Simulation summary

m-HfO2(-111)-supported Rh_5 cluster (bare support), no reaction with the surface | rev-vdW-DF2 (remark: the same calculation in r2SCAN+rVV10 missed its lab check) | energy of the heaped or upright form less the flat-lying form: -1.35 eV
beta-NiAl, Pt(Al) | DFT-PBEsol (remark: not checked against measurements) | isotropic elastic dipole (positive for lattice expansion): 2.7 eV
an isolated pair of neutral Mg and Se atoms, lowest electronic state found, relative to the separate atoms | scalar-relativistic MP2 (remark: not checked against measurements) | interaction energy ΔE_int at 0.2 Å: 7822.1 eV | interaction energy ΔE_int at 0.25 Å: 4917.4 eV | interaction energy ΔE_int at 0.3 Å: 3219.0 eV | interaction energy ΔE_int at 0.35 Å: 2181.8 eV | interaction energy ΔE_int at 0.4 Å: 1530.6 eV | interaction energy ΔE_int at 0.45 Å: 1111.1 eV
a bilayer of α-In2Se3 (fourfold side down) on α-In2Se3 (fourfold side up) sliding from AcBbA BcCaB to AcBbA CaAbC stacking, at +1% biaxial strain, sites lettered from the bottom, anions in capitals | optB86b-vdW (remark: not checked against measurements; a layer's own planes slip at some shifts, so it may keep its form only by symmetry; sensitive to the choice of valence shells) | energy per unit length of a shear soliton (FK model): 0.657 eV/nm | tensile domain wall energy (Frenkel-Kontorova model): 1.179 eV/nm | width of a tensile domain wall in the Frenkel–Kontorova model: 5.93 nm